First-principles data

According to DFT-PBEsol, Ag (Fm-3m) has a free-carrier plasma energy averaged over all directions of 9.213 eV and a ⟨ρλ⟩ (orientational average) of 8.338 10⁻¹⁶ Ω m². Experimentally, Ag (Fm-3m) has a plasma energy of 9 eV. At the DFT-PBE level, Pt shows a free-carrier plasma energy averaged over all directions of 8.475 eV and a ⟨ρλ⟩ (orientational average) of 3.599 10⁻¹⁶ Ω m². Measurements on it find a plasma energy of 5.15 eV (fcc, optical). According to DFT-r2SCAN, AuPt (P4/mmm, No. 123) (1:1 superlattice) has a free-carrier plasma energy averaged over all directions of 7.037 eV, a ħω_p,ab of 7.256 eV, an intraband plasma energy for polarisation parallel to the c axis of 6.577 eV, a ⟨ρλ⟩ (orientational average) of 7.979 10⁻¹⁶ Ω m², a resistivity–mean free path product in the basal plane of 7.261 10⁻¹⁶ Ω m² and a (ρλ)_c of 9.946 10⁻¹⁶ Ω m². At the DFT-PBE level, AgPd (Pmmn, No. 59) (2:2 superlattice) shows a free-carrier plasma energy averaged over all directions of 5.357 eV and a ⟨ρλ⟩ (orientational average) of 12.32 10⁻¹⁶ Ω m². At the r2SCAN+rVV10 level, Pd shows a free-carrier plasma energy averaged over all directions of 7.373 eV and a ⟨ρλ⟩ (orientational average) of 4.390 10⁻¹⁶ Ω m². As measured, it has a plasma energy of 6.5 eV (crystalline, Drude fit). At the DFT-PBE level, PbSn (P4/mmm, No. 123) (3:3 superlattice) shows a free-carrier plasma energy averaged over all directions of 8.707 eV, a ħω_p,ab of 8.965 eV, an intraband plasma energy for polarisation parallel to the c axis of 8.166 eV, a ⟨ρλ⟩ (orientational average) of 8.369 10⁻¹⁶ Ω m², a resistivity–mean free path product in the basal plane of 7.862 10⁻¹⁶ Ω m² and a (ρλ)_c of 9.610 10⁻¹⁶ Ω m².